Computed values

In1 Ni4 Zr1 (F-43m), Ni-site Au, substituted fraction x = 1/16 | DFT-HSE06 (remark: doubtful: it includes the strain energy of another functional's geometry) | substitution energy 0.39 eV